Calculated properties

Formula  Symmetry  Functional  Result
Ag4CdSn  F-43m, #216  r2SCAN  theoretical density 9.24 g cm⁻³; formation energy ΔEcp relative to the most competing phases 124 meV per atom; atomisation energy per atom 2.55 eV atom⁻¹; total density of states (TDOS) at EF 0.23 per eV per atom
CoScI  F-43m  r2SCAN  E_f 0.11 eV atom⁻¹